Calculated properties

Ag$_{5}$Sr (P6/mmm), crystal structure from r2SCAN
functional: r2SCAN + spin-orbit coupling
product of bulk resistivity and electron mean free path for current along a, with constant mean free path: 15.4 ×10⁻¹⁶ Ω m²
ρ₀λ product along c (constant mean free path approximation): 8.29 ×10⁻¹⁶ Ω m²
constant-mean-free-path ρλ (harmonic mean over the three principal axes): 12.0 ×10⁻¹⁶ Ω m²

Re$_{3}$As$_{7}$ (Im$\bar{3}$m), crystal structure from r2SCAN
functional: HSE06
ρλ at constant λ: 115 ×10⁻¹⁶ Ω m²

L12 AlZr$_{3}$, crystal structure from r2SCAN
functional: HSE06
ρλ at constant λ: 14.6 ×10⁻¹⁶ Ω m²

ZnPdY (Pnma), r2SCAN-optimized geometry with lattice parameters b < a < c
functional: PBEsol
product of bulk resistivity and electron mean free path for current along a, with constant mean free path: 15.8 ×10⁻¹⁶ Ω m²
ρ₀λ product along b (constant mean free path approximation): 10.2 ×10⁻¹⁶ Ω m²
ρ₀λ product along c (constant mean free path approximation): 33.1 ×10⁻¹⁶ Ω m²
constant-mean-free-path ρλ (harmonic mean over the three principal axes): 15.7 ×10⁻¹⁶ Ω m²

LaRh3B2 (P6/mmm), r2SCAN structure
functional: LAK
product of bulk resistivity and electron mean free path for current along a, with constant mean free path: 22.5 ×10⁻¹⁶ Ω m²
ρ₀λ product along c (constant mean free path approximation): 5.30 ×10⁻¹⁶ Ω m²
constant-mean-free-path ρλ (harmonic mean over the three principal axes): 10.8 ×10⁻¹⁶ Ω m²

GaMgY (P$\bar{6}$2m), crystal structure from r2SCAN
functional: HSE06
product of bulk resistivity and electron mean free path for current along a, with constant mean free path: 178 ×10⁻¹⁶ Ω m²
ρ₀λ product along c (constant mean free path approximation): 58.9 ×10⁻¹⁶ Ω m²
constant-mean-free-path ρλ (harmonic mean over the three principal axes): 106 ×10⁻¹⁶ Ω m²

SnAgLu (P$\bar{6}$2m), crystal structure from r2SCAN
functional: LAK
product of bulk resistivity and electron mean free path for current along a, with constant mean free path: 97.6 ×10⁻¹⁶ Ω m²
ρ₀λ product along c (constant mean free path approximation): 45.4 ×10⁻¹⁶ Ω m²
constant-mean-free-path ρλ (harmonic mean over the three principal axes): 70.6 ×10⁻¹⁶ Ω m²

Ta$_{3}$Ca$_{2}$Na$_{2}$O$_{10}$ (I4/mmm), crystal structure from r2SCAN
functional: r²SCAN
product of bulk resistivity and electron mean free path for current along a, with constant mean free path: 33.3 ×10⁻¹⁶ Ω m²
ρ₀λ product along c (constant mean free path approximation): 45000 ×10⁻¹⁶ Ω m²
constant-mean-free-path ρλ (harmonic mean over the three principal axes): 50.0 ×10⁻¹⁶ Ω m²